Simulation summary

Y2InGa [Amm2, no. 38]
functional: N12-SX
remark: doubtful
average Fermi velocity: 4.277 10⁵ m/s

TaHfMoRh [P4mm]
functional: DFT (PBEsol)
remark: doubtful
average Fermi velocity: 3.255 10⁵ m/s

CaMgYZn [P4mm, no. 99]
functional: LDA (VWN)
average Fermi velocity: 2.890 10⁵ m/s

palladium [R-3m, no. 166]
functional: DFT (r2SCAN)
remark: doubtful
average Fermi velocity: 2.344 10⁵ m/s

MgScZr [P3m1, no. 156]
functional: DFT (LDA)
remark: doubtful
average Fermi velocity: 2.030 10⁵ m/s

Nb2PtPd [P4/mmm, no. 123]
functional: optB88-vdW
remark: doubtful
average Fermi velocity: 4.892 10⁵ m/s

RuIrGa2 [P4/mmm, no. 123]
functional: LAK
remark: doubtful
average Fermi velocity: 7.940 10⁵ m/s

AgIn2Sn [Cm, no. 8]
functional: DFT (LDA)
average Fermi velocity: 9.430 10⁵ m/s

MgZr2Ga [P4/mmm, no. 123]
functional: hybrid DFT (HSE06)
remark: doubtful
average Fermi velocity: 3.874 10⁵ m/s

NiPt2Zn [P4/mmm, no. 123], same cell size and shape as NiCu2Zn
functional: WC
remark: doubtful
average Fermi velocity: 3.800 10⁵ m/s

L12 Ni3Mn
functional: DFT (LDA)
remark: doubtful
average Fermi velocity: 2.006 10⁵ m/s

In2PtAg [P4/mmm, no. 123]
functional: hybrid DFT (HSE06)
remark: doubtful
average Fermi velocity: 10.67 10⁵ m/s

ScZrRuCu [F-43m]
functional: mBEEF
remark: doubtful
average Fermi velocity: 4.693 10⁵ m/s

indium [I4/mmm, no. 139]
functional: AM05
average Fermi velocity: 15.32 10⁵ m/s

L10 NiFe, (110)-plane biaxial strain: +0.5%
functional: DFT (LDA)
remark: doubtful
average Fermi velocity: 4.706 10⁵ m/s

WZrGe2 [P-6m2], on the lattice of WTiGe2
functional: DFT (LDA)
average Fermi velocity: 4.095 10⁵ m/s